KYTi₂O₆ (potassium yttrium titanium oxide) [Amm2] / SevenNet-l3i5 (machine-learned potential) / lowest q = 0 optical phonon frequency ν_opt (minus sign if imaginary): -89.30 cm-1
Cu3TeS3Cl [R3m], +0.8% biaxial strain in the (0001) plane / PBE / lowest q = 0 optical phonon frequency ν_opt (minus sign if imaginary): 59.95 cm-1